ordered Mg2.5Zn0.5Ga (P6_3/mmc), copper substitutional on zinc, 1 of 6 replaced by r²SCAN -> DOS near EF (about ±0.4 eV) 0.252 states/eV per atom
CaLaZnIn (F-43m), Cd substituting for In, 1 in 8 by HSE06 -> DOS near EF (about ±0.4 eV) 0.430 states/eV per atom
Rh4CuZnGa2 (P4/mmm), neutral rhodium-on-zinc antisite defect, supercell of 32 atoms by HSE12 -> DOS near EF (about ±0.4 eV) 0.330 states/eV per atom
Y3Pt12Ga (P4/mmm) by optPBE-vdW -> DOS near EF (about ±0.4 eV) 0.632 states/eV per atom